{"compound": "AuPt", "space_group": "P4/mmm, tetragonal", "method": "EAM (force field)", "enthalpy of mixing ΔH_mix with respect to pure Fm-3m platinum and Fm-3m gold [meV per atom]": 47.12}
{"compound": "Pt3Au", "space_group": "Pm-3m", "method": "DFT (r2SCAN)", "remark": "doubtful: it includes the strain energy of another functional's geometry", "enthalpy of mixing ΔH_mix with respect to pure Fm-3m platinum and Fm-3m gold [meV per atom]": 59.51}